Pt<sub>12</sub>PdIn<sub>3</sub> in P4/mmm, neutral indium vacancy (V<sub>In</sub>) (site 2 of 2), 32-atom cell, chemical potentials of the pure elements
functional: r2SCAN
ΔE<sub>f</sub>: 2.7 eV